Computed values

Task: estimate the r2SCAN+rVV10 result for AcSCl (space group #14).
Answer: c-axis electron effective mass 1.2 mₑ, effective electron mass in the b direction 1.6 mₑ and effective mass of electrons normal to the (100) plane 10 mₑ

Task: estimate the r²SCAN result for Mn4Si7 (space group P-4c2).
Answer: m$_n$* parallel to the (001) plane 4.5 mₑ and c-axis electron effective mass 32 mₑ

Q: What does r²SCAN give for Rb2GeF4 (space group Cmcm)?
A: The c-axis electron effective mass is 0.44 mₑ, the effective electron mass in the b direction is 5.0 mₑ and the conduction-band effective mass along a is 7.0 mₑ.

Q: What does r2SCAN+rVV10 give for C2H12GaN2O11P3 (space group Cc)?
A: The effective electron mass in the b direction is 0.78 mₑ, the effective mass of electrons at an angle of 10° to [101] is 0.80 mₑ and the effective mass of electrons at an angle of 15° to [10$\bar{1}$] is 0.91 mₑ.